First-principles data

Q: What does HSE06 give for H interstitial close to the Si(001)/Si2N2O interface (8.4 Å into the Si from interface 1, bonded to 2 Si at charge +1, bonded to 1 Si at charge -1) (remark: one site in one model)?
A: The net spin moment of the cell at charge -1 is 0.00 μB, the nearest-neighbour distance of the H atom (H–Si), q = -1 is 1.676 angstrom and the IAO charge of the H atom, charge state -1 is -0.24 e.